DFT results

With r²SCAN, we obtain for MnFrCl3 in P63/mmc a maximum atom-resolved spin moment of 4.515 μ_B.
With OFR2, we obtain for BiMg5 in P-62m (remark: doubtful) a DOS within ~0.2 eV of E_F of 0.517 states/eV per atom.
With GGA-PBEsol, we obtain for the (001) surface of Al2CoRu2 in I4/mmm (14.0 Å slab) an electron work function of 3.30 eV.
Calculations on Ti3Ta5C8 in R3m with MACE-MPA-0 (machine-learned potential) yield a Hill shear modulus of 214.7 GPa, a Hill-averaged Young's modulus of 528.8 GPa, an elastic stiffness constant C11 of 600.5 GPa, an elastic stiffness constant C12 of 176.6 GPa, an elastic stiffness constant C13 of 204.8 GPa and an elastic stiffness constant C33 of 583.5 GPa.
With GGA-PBEsol, we obtain for the (010) surface of FeCo2B in Pnma (9.8 Å film) a surface energy per unit area of 3.31 J/m2.
With GGA-PBEsol, we obtain for the (100) surface of Sn3CuAu in P-1 (7.7 Å slab) (remark: doubtful) a DOS within ~0.2 eV of E_F of 0.365 states/eV per atom.
Calculations on neutral antisite Ca on the Ba sublattice in BiCuCaBaO5 in P4mm (vs. pure elements, 36 atoms/cell) with GGA-PBEsol yield a formation energy E_f of 0.23 eV.
With LDA, we obtain for the (100) surface of PdMgSrSi2 in I-4m2 (8.5 Å slab) (remark: doubtful) a DOS within ~0.2 eV of E_F of 0.410 states/eV per atom.
With GGA-PBEsol, we obtain for the (100) surface of WGaInO6 in P-421m (7.0 Å slab) (remark: doubtful: the cells may differ in a second way, such as a distortion that only some of them made, so their differences needn't come from the stated change) an IP of 7.63 eV.
Calculations on Au substituting for Ca in lime (CaO) (1/16 substitution) with r²SCAN yield a total magnetic moment per cell of 1 μ_B and a maximum atom-resolved spin moment of 0.412 μ_B.
With r²SCAN, we obtain for a neutral N vacancy in AuSr6N in C2/m (vs. pure elements, 32 atoms/cell) a formation energy E_f of 1.75 eV.
With LDA, we obtain for Ca substituting for Y in YF3 in P-3c1 (1 in 6) a total magnetic moment per cell of 0.957 μ_B and a maximum atom-resolved spin moment of 0.095 μ_B.
With HSE, we obtain for Y substituting for In in InBi in P4/nmm (1 in 16) a DOS within ~0.4 eV of E_F of 0.302 states/eV per atom.
With LDA, we obtain for Ga3Y5 in C2/m a DOS within ~0.4 eV of E_F of 1.013 states/eV per atom.
Calculations on a neutral Mg vacancy (9-fold site) in Ga2Mg5Ba in Immm (supercell size: 32 atoms) with GGA-PBEsol yield a DOS within ~0.4 eV of E_F of 0.456 states/eV per atom.
Calculations on Ga2TiHf2 in P4/mbm with r²SCAN+D3(BJ)-ATM yield a DOS within ~0.2 eV of E_F of 0.466 states/eV per atom, a spin polarization around the Fermi energy of 12.46 % and a maximum atom-resolved spin moment of 1.184 μ_B.
Calculations on Bi3Sb3O3AsS5 in Cm (close dopant pair) with r²SCAN+D4 (remark: doubtful: the cells may differ in a second way, such as a distortion that only some of them made, so their differences needn't come from the stated change) yield an E_int of the pair (< 0 for attraction) of -0.105 eV.
With GGA-PBEsol, we obtain for the (11-20) surface of RbTlI2 in R3m (7.4 Å film) a conduction band minimum below the vacuum level of 2.32 eV.
Calculations on Pd substituting for Zn in zinc telluride in P6422 (1/12 substitution) with r²SCAN yield an a of 4.281 angstrom, a lattice constant c of 9.681 angstrom, an average distance from the impurity site to the 4 nearest atoms of 2.682 angstrom and a relative change in mean atomic volume of -0.772 %.
Calculations on Al3GaAs2P2 in Pm with GGA-PBEsol yield a ΔH_f of -0.46 eV per atom.
With HSE, we obtain for the (110) surface of Pt2Hf3Sc in Pmc21 (7.9 Å slab) a calculated band gap of 0.00 eV.
With BLYP, we obtain for a neutral Ti-on-Ta antisite (site 1 of 2) in TiTa2NbC3 in R3m (28-atom cell, from the pure elements) (remark: doubtful: it includes the strain energy of another functional's geometry) a formation energy E_f of -0.83 eV.
With optB88-vdW, we obtain for a neutral Zr vacancy in ZrI3 in P-31m (24-atom cell) a calculated maximum bandgap in the neighbourhood of the Fermi energy of 0.860 eV and a calculated energy of the lowest unoccupied state relative to the highest occupied state of 0.860 eV.
With rVV10, we obtain for AsP3 in P-1 a ΔH_f of 0.03 eV per atom.